formula, case, theory, remark, smallest r(Cl–Co) to a substrate atom [Å], d_max(Cl–Co) to the surface [Å], height above the topmost non-hydrogen atom of the adsorbate-free surface [Å]
clean Co(0001) surface, "Cl atom (bonded to 3 Co of the surface) of the adsorbed product of the step MoO2Cl2 → MoO2Cl* + Cl*, coverage 1.19 per nm²", r2SCAN+rVV10, the product may have lower forms, 2.33, 2.35, 1.9